First-principles data

[PBE+D3(BJ)] ordered GaTe0.25Se0.75 (space group P3m1, trigonal), Te-site Sb (SbTe), substituted fraction x = 1/4 (remark: doubtful): lattice constant c = 16.23 Å
[RPBE] vanadium(IV) oxide(R), (100) face, thickness t = 4.5 Å: magnetic moment = 0.33 μB/atom
[PBE] (11-20)-oriented AgAuI2 surface (space group R3m, rhombohedral), thickness t = 4.6 Å: computed band gap = 1.59 eV
[r²SCAN] Ru8Ge2BP (space group I4mm, tetragonal): volume = 13.7 Å³/atom